DFT results

Calculations on Au₃Sn₆BiSb₂ (space group C2/m) (+1.5% uniaxial strain along [001]) with PBEsol yield an electronic DOS in a window of about ±0.4 eV centered on the Fermi energy of 0.478 states/eV per atom.
Calculations on InGaAlBSb4 (space group Pm) with WC yield an electronic DOS in a window of about ±0.4 eV centered on the Fermi energy of 0.091 states/eV per atom.
With PBEsol, we obtain for Ca2PdAuP2 (space group Amm2) (remark: doubtful) an electronic DOS in a window of about ±0.4 eV centered on the Fermi energy of 0.278 states/eV per atom.
With r2SCAN+D3(BJ), we obtain for ordered PtSe₁.₂Te₀.₈ (space group P3m1) (at 0.5 GPa) an electronic DOS in a window of about ±0.4 eV centered on the Fermi energy of 0.305 states/eV per atom.
With r2SCAN+rVV10, we obtain for Ti10CdIn (space group C2/m) (-3% uniaxial strain along [100]) an electronic DOS in a window of about ±0.4 eV centered on the Fermi energy of 1.232 states/eV per atom.
With LDA, we obtain for Hf₂TiPt₉ (space group P3̄m1) (-2.25% biaxial strain in the (0001) plane, other dimensions held) an electronic DOS in a window of about ±0.4 eV centered on the Fermi energy of 0.453 states/eV per atom.
Calculations on W₂TiMoTe₈ (space group P6̄m2) (-1.5% uniaxial strain along [11-20]) with r2SCAN+SOC yield an electronic DOS in a window of about ±0.4 eV centered on the Fermi energy of 0.229 states/eV per atom.
With LDA, we obtain for LaCuSi3 (space group Fmm2) an electronic DOS in a window of about ±0.4 eV centered on the Fermi energy of 0.397 states/eV per atom.
With HSE06, we obtain for VAu5 (space group P2/m) (+0.75% biaxial strain in the (001) plane) an electronic DOS in a window of about ±0.4 eV centered on the Fermi energy of 0.276 states/eV per atom, a largest local magnetic moment (spin contribution) of 2.676 μ_B, a strain energy per atom of 0.673 meV/atom and a mean in-plane stress (negative in compression) of 0.875 GPa.
With OFR2, we obtain for Nb4C3N (space group Fmm2) an electronic DOS in a window of about ±0.4 eV centered on the Fermi energy of 0.667 states/eV per atom and an energy of mixing ΔE_mix (reference states: NbN and NbC, both in space group P6̄m2) of -14.46 meV/atom.
Calculations on ordered Hf₀.₂₅Zr₀.₇₅Pd₂ (space group Immm) with PBEsol yield an electronic DOS in a window of about ±0.4 eV centered on the Fermi energy of 0.557 states/eV per atom.
With r2SCAN, we obtain for ordered TaMoS₃.₅Se₀.₅ (space group P3m1) an electronic DOS in a window of about ±0.4 eV centered on the Fermi energy of 0.463 states/eV per atom.
Calculations on TiVMoCo (space group Imm2) with HSE06 yield an electronic DOS in a window of about ±0.4 eV centered on the Fermi energy of 0.397 states/eV per atom.
Calculations on Co4Mn3Fe (space group Im-3m) with PBEsol+SOC yield an electronic DOS in a window of about ±0.4 eV centered on the Fermi energy of 0.807 states/eV per atom, a largest local magnetic moment (spin contribution) of 2.818 μ_B and a maximum absolute site-resolved orbital moment m_orb of 0.054 μ_B.
Calculations on Zr₆Ti₄MgAg (space group I4/mmm) with WC yield an electronic DOS in a window of about ±0.4 eV centered on the Fermi energy of 1.190 states/eV per atom.
With LDA, we obtain for Zr₂Pd₂LiAg (space group Amm2) an electronic DOS in a window of about ±0.4 eV centered on the Fermi energy of 0.582 states/eV per atom.